At the rVV10 level, the (110) surface of MgZrCo (Cmcm) (12.4 Å film) (remark: doubtful: it includes the strain energy of another functional's geometry) shows a surface energy σ of 1.74 J/m^2.
At the HSE06 level, ZrMnZn₂Cu₂ (Imm2) shows a calculated band-gap energy of 0.00 eV.
According to HSE06, N_C (next to 6 Hf) in Hf₂Ta₄C₅ (C2/m) (1 in 15) has a density of states within about 0.4 eV of the Fermi energy of 0.217 states/eV per atom.
At the LDA level, ordered In₀.₇₅Ga₀.₂₅P₀.₇₅Sb₀.₂₅ (Amm2) shows an atomic volume of 25.5 Å3/atom.
At the PBEsol level, Al_P× (site 2 of 5) in AlB₆P₅As₂ (Cm) (42-atom cell) shows a density of states within about 0.4 eV of the Fermi energy of 0.113 states/eV per atom.
At the r2SCAN+D3(BJ) level, ordered VCl₁.₅Br₁.₅ (P6̄2m) shows a unit-cell parameter a of 6.300 Å and a c of 5.992 Å.
According to LDA, Ge3SeS2 (Ima2) has a density of states within about 0.4 eV of the Fermi energy of 0.095 states/eV per atom.
According to r2SCAN+rVV10, a (101̄0) slab of CaZnIn (P6̄2m) (18.8 Å film) has a surface energy σ of 0.92 J/m^2.
According to PBEsol, a (001) slab of Ta₂W (I4/mmm) (14.6 Å film) has a surface energy σ of 3.00 J/m^2.
According to PET-OMat-S (machine-learned potential), Zr₄RhGa (I422) has an isotropic shear modulus μ (Hill approximation) of 27.67 GPa, an E_Hill of 76.60 GPa, a C11 of 148.3 GPa, a C12 of 102.0 GPa, a C13 of 83.54 GPa and a C33 of 157.3 GPa.
At the TM level, Ag₂Al (C2/c) (remark: doubtful: it includes the strain energy of another functional's geometry) shows a formation energy per atom of -0.06 eV atom⁻¹.
At the r2SCAN+rVV10 level, Ca₃SnGe₅P₆ (Cm) shows a density ρ of 4.127 g cm⁻³, a mean nearest-neighbour distance of 2.579 Å, a unit-cell parameter a of 6.671 Å, a cell length b of 11.56 Å, a c of 8.518 Å and a ∠(a, c) of the conventional cell of 105.1 degrees.
At the PBEsol level, Y₈Co₃IrPd₂ (Pm) shows a formation energy per atom of -0.41 eV atom⁻¹.
At the PBEsol level, a (100) slab of NaAgN₂O₄ (Fdd2) (9.6 Å film) shows an ionization potential (IP) of 5.65 eV.
According to PBEsol, a (010) slab of Ga₂AlAsSe₃ (Cm) (5.8 Å film) (remark: doubtful: the cell's symmetry or starting geometry may have kept it from a lower structure) has a surface energy σ of 0.56 J/m^2.
At the r2SCAN level, Nb substituting for Np in NpP (Fm-3m) (1 in 16) (remark: doubtful: it includes the strain energy of another functional's geometry) shows a substitutional energy of 1.21 eV.